Computed values

[DFT (PBEsol)] Ca2GaO6Pt (space group R-3, No. 148): density of states within about 0.4 eV of the Fermi energy = 0.459 states/eV per atom, Hill shear modulus = 41.24 GPa, E_Hill = 114.6 GPa, frequency of the highest optical mode at Γ in the computed cell = 721.2 cm^-1, Hill-averaged Poisson ratio = 0.389, longitudinal sound velocity vl (polycrystalline) = 5.892 km/s